Computed values

When substitutional sulfur complexed with substitutional magnesium in cubic diamond (C) (charge -1, spin 1/2, about Cs symmetry, nucleus: C with 3 C at 1.50 to 1.52 Å and 1 S at 1.84 Å, 1.84 Å from the atom with the most spin) is calculated with DD-PBE0 on HSE06 geometries (remark: this charge is never the stable one; probably depends on the cell's size), the isotropic HFCC for ¹³C is 175 MHz, the b(¹³C) (where A∥ = a + 2b) is 16.4 MHz and the atomic spin population (Voronoi partitioning) is 0.153 electrons. We ran HSE06 hybrid DFT on a gallium-on-silicon substitution complexed with a carbon-on-silicon antisite defect in 4H-SiC (4H polytype, charge 0, spin 1/2, on the hexagonal site of Si and the quasi-cubic site of Si, about Cs symmetry, nucleus: C with 4 Si at 1.88 to 1.89 Å, 2.97 Å from the atom with the most spin, mean of 2 alike) and found that its isotropic HFCC for ¹³C is 8.27 MHz, its b(¹³C) (where A∥ = a + 2b) is 6.55 MHz, its atomic spin population (Voronoi partitioning) is 0.058 electrons, its s-projected spin magnetization within the atom's PAW sphere is 0.003 electrons and its p-projected spin magnetization within the atom's PAW sphere is 0.035 electrons. We ran PBEsol on HSE06 geometries on a titanium-on-silicon substitution complexed with a carbon-on-silicon substitution in β-Si₃N₄ (charge -3, spin 1/2, about C1 symmetry, nucleus: C with 3 N at 1.43 to 1.51 Å and 1 Si at 1.88 Å, part of the defect, 3.12 Å from the atom with the most spin) and found that its isotropic HFCC for ¹³C is 4.38 MHz, its b(¹³C) (where A∥ = a + 2b) is 0.66 MHz and its atomic spin population (Voronoi partitioning) is -0.001 electrons.